Calculated properties

- reaction Ir(cod)(Cp)* + O* → Ir(cyclo[CCH2CH2CHCHCH2CH2CH])(Cp)* + OH* on Ir(211) precovered with 7.7 O per nm², 1.82 nm² cell, cod: 1,5-cyclooctadiene: optB88-vdW//rev-vdW-DF2 (remark: the same calculation in rev-vdW-DF2 missed its lab check on clean surfaces' barriers; the clean surface was searched harder than the layer; it binds differently on the clean surface; the clean surface's cell may differ in width) ΔE_TS relative to the clean surface (gas-phase reference for both) 1.62 eV
- bond-breaking step Rh(CH2CHCH2)3* → Rh(CH2CHCH2)2(CH2CHCH)* + hydrogen adatom on rhodium (211) with a preadsorbed CO density of 7.3 nm⁻², 1.78 nm² cell: rev-vdW-DF2 (remark: this method missed its lab check on clean surfaces' barriers; the barrier may be too high, as the path starts above the reactants' lowest state; it binds differently on the clean surface) ΔE_TS relative to the clean surface (gas-phase reference for both) 2.13 eV